4H-SiC(0001) with one H on each top Si atom, recoil ejection of SiH from the surface, SiH with 3 Si-C bonds to the surface given a translational kick straight out along the normal, its Si starting 1.49 Å under the highest atom, in a 0.98 nm² cell at 0 K by r2SCAN molecular dynamics (remark: not checked against measurements) => estimated outward kinetic energy Ek retained by SiH after ejection by a recoil of 13.21 eV 0.53 eV, estimated outward kinetic energy Ek retained by SiH after ejection by a recoil of 14.67 eV 2.29 eV